formula, space group, system, functional, median ħω of optical transitions [eV]
B8 BaO, -, -, TASK, 9.684
trigonal HfPtS3Te, P3m1, uniaxial [0001] strain of +1.5%, TPSS, 2.814
triclinic Se, P-1, under 1 GPa, r²SCAN+D3(BJ), 3.782
tetragonal CsGeBr3, P4/mmm, -, HSE06, 4.560